Computed values

compound & symmetry & case & theory & result \\
\hline
Ba6Mg6As5PH6 & P31m & - & mBEEF & harmonic average of the effective mass of holes over crystal directions 0.681 m₀; mixing energy relative to BaMgAsH and BaMgPH in the P3m1 structure 0.267 meV per atom \\
Sn$_3$Ge$_4$C(11$\bar{2}$0) slab & P3m1 & d$_{slab}$ = 4.0 Å & DFT-PBEsol & average DOS within approximately ±0.2 eV of the Fermi level 0.431 states/eV per atom \\
BeHg$_4$Te$_5$(0 1 0) slab & Cm & d$_{slab}$ = 4.5 Å & PET-MAD-S 1.6 (machine-learned potential) & surface energy 0.16 J/m2 \\
RbLaS₂(112̄0) surface & R3̄m & slab thickness = 6.4 Å & DFT-PBEsol & electron affinity (EA) 2.11 eV \\